crystal, symmetry, case, functional, result
Lu2S2Te(010) surface, Immm, film thickness 10.4 Å, r2SCAN, VBM depth below vacuum 5.8 eV
ZrCu2Si2, I4/mmm, "(100) surface, 9.3 Å film", PBEsol, vacuum work function 4.7 eV
W3Se2Te4, P-6m2, "neutral Te vacancy defect (site 1 of 2), simulation box of 36 atoms", r2SCAN+rVV10, "avg. 1NN radial relaxation around the defect (+ outward, − inward) -0.183 Å; maximum atomic displacement in the host lattice 0.231 Å"
InAlPSb, Pmc21, "Ge on the Sb site, on 1 of 8 sublattice sites", r2SCAN, calculated maximum gap around the Fermi energy 0.513 eV; calculated HOMO-LUMO gap 0.000 eV